First-principles data

HfZrCSb in P-6m2 | HSE03+SOC | density of states within about 0.2 eV of the Fermi level 0.426 states/eV per atom
Sb3Se2 in R-3m | PBEsol+SOC | density of states within about 0.2 eV of the Fermi level 0.592 states/eV per atom
intermetallic Pd2AuAgSn in P3m1 | r2SCAN-L | density of states within about 0.2 eV of the Fermi level 0.438 states/eV per atom
Zr4C2SSe in P-6m2 | DFT (LDA) | density of states within about 0.2 eV of the Fermi level 0.198 states/eV per atom
ScGe2InSe5 in P3m1 | DFT (LDA) | density of states within about 0.2 eV of the Fermi level 0.300 states/eV per atom
intermetallic TaV2Ga in P4/mmm | DFT (LDA) | density of states within about 0.2 eV of the Fermi level 0.769 states/eV per atom | mean Fermi velocity 2.583 10⁵ m/s
intermetallic Ru3ZnAl4 in Pmmm | hybrid DFT (HSE06) | density of states within about 0.2 eV of the Fermi level 0.250 states/eV per atom
HfVCS in P-6m2, on the lattice of HfNbCS | DFT (r2SCAN) | density of states within about 0.2 eV of the Fermi level 0.493 states/eV per atom
TiTe (titanium telluride) in P-6m2 | HSEsol+SOC | density of states within about 0.2 eV of the Fermi level 0.188 states/eV per atom | mean Fermi velocity 2.287 10⁵ m/s
YZr2N3 (yttrium zirconium nitride) in P-3m1 | HISS | density of states within about 0.2 eV of the Fermi level 0.205 states/eV per atom | shear modulus (Hill average) 173.4 GPa | Young's modulus (Hill average) 422.0 GPa | elastic constant C11 468.4 GPa | elastic constant C12 123.5 GPa | elastic constant C13 144.9 GPa
TaSe2 in P63/mmc | SCAN+rVV10 | density of states within about 0.2 eV of the Fermi level 0.506 states/eV per atom
intermetallic Ca2PtSn in P4/mmm | DFT (r2SCAN) (remark: doubtful) | density of states within about 0.2 eV of the Fermi level 0.308 states/eV per atom | mean Fermi velocity 8.963 10⁵ m/s
Mo3Au2 in I4/mmm | DFT (r2SCAN) | density of states within about 0.2 eV of the Fermi level 0.650 states/eV per atom
TaTiSi (tantalum titanium silicide) in P-62m | hybrid DFT (HSE06) | density of states within about 0.2 eV of the Fermi level 0.413 states/eV per atom
WMo2VC4 in Pmm2 | hybrid DFT (HSE06) | density of states within about 0.2 eV of the Fermi level 0.340 states/eV per atom
Cd5SeTe4 in R-3m | DFT (r2SCAN) | density of states within about 0.2 eV of the Fermi level 0.327 states/eV per atom
intermetallic SrMgIn2Al in I-4m2 | BEEF-vdW | density of states within about 0.2 eV of the Fermi level 0.276 states/eV per atom | Drude plasma energy (mean over directions) 4.189 eV | Drude plasma energy (in the basal plane) 4.729 eV | Drude plasma energy (along c) 2.813 eV | resistivity times mean free path, ρλ (mean over directions) 23.51 10⁻¹⁶ Ω m² | resistivity times mean free path, ρλ (in the basal plane) 18.78 10⁻¹⁶ Ω m²
SiSn in R-3m | DFT (LDA) | density of states within about 0.2 eV of the Fermi level 0.170 states/eV per atom
WTi3Si2Ge2 in Pmmm | DFT (r2SCAN) | density of states within about 0.2 eV of the Fermi level 0.487 states/eV per atom
intermetallic Ta8Ga in I4/mmm | r2SCAN+SOC | density of states within about 0.2 eV of the Fermi level 0.898 states/eV per atom
intermetallic TaRhRu2 in I-4m2 | MS1 | density of states within about 0.2 eV of the Fermi level 0.837 states/eV per atom | mean Fermi velocity 4.388 10⁵ m/s
Zn2C (zinc carbide) in P63/mmc | DFT (r2SCAN) | density of states within about 0.2 eV of the Fermi level 0.337 states/eV per atom
Hf2PdSi2 (hafnium palladium silicide) in Immm, at 4.5 GPa | r2SCAN+D3(BJ) | density of states within about 0.2 eV of the Fermi level 0.472 states/eV per atom
SrMoF6 (strontium molybdenum fluoride) in I4/m, +2% uniaxial strain along [110], other dimensions held | vdW-DF-C09 | density of states within about 0.2 eV of the Fermi level 0.975 states/eV per atom | spin polarisation near the Fermi level 100 % | largest spin moment on one atom 1.618 μB